crystal	space group	case	method	remark	γ_surf [J/m²]
chalcopyrite silver indium ditelluride	-	(100)-oriented surface	r2SCAN+rVV10	perhaps lowered by a distortion	0.46
La6CoPb2	Fm-3m	(331)-oriented surface, spin polarization neglected	r²SCAN	-	0.73
Mg3Au6Cd	P21/m	(10-2)-oriented surface	r²SCAN	-	0.85
SnTa3S6	P63/mcm	(0001)-oriented surface	r2SCAN+rVV10	-	0.31